Simulation summary

DFT-HSE06 predicts that an Ir dopant on a Ti site in rutile TiO₂ in #136 (charge +3, spin 1, about D2h symmetry, nucleus: Ir with 6 O at 1.88 to 1.89 Å, part of the defect and with the most spin) (remark: transition-metal guests' couplings missed their lab check; the ground state is unsure; much of the isotropic part may be the PAW potential's error; the PAW potential made test molecules' isotropic parts too large; the orbital term is left out, and may be large; the isotropic part lacks core polarization; in a test radical the isotropic part was over 25% off the all-electron value) has an isotropic ¹⁹³Ir hyperfine coupling a of -74.2 MHz.